Calculated properties

breaking of the Si-Ge bond in a cluster model of SiGe, Si(GeH3)(OH)2-GeH3, on reaction with HF2⁻ in the aqueous phase, with 2 extra explicit water molecules and 1 M etchant, via an associative route by r2SCAN-D4/SMD//B3LYP-D4 (remark: this method missed its lab check) => Gibbs free energy of the product complex relative to the separated reactants at 25 °C -93.8 kJ/mol
Si–N bond-breaking reaction of the SiCN model cluster Si(CH2SiH3)(OH)2-NHSiH3 with HO2⁻ (O–O bond retained) in water, with 3 extra explicit water molecules and 1 M etchant, via an associative route by LC-ωPBE-D3(BJ)/SMD//B3LYP-D4 (remark: this method missed its lab check) => Gibbs free energy of the product complex relative to the separated reactants at 25 °C -10.7 kJ/mol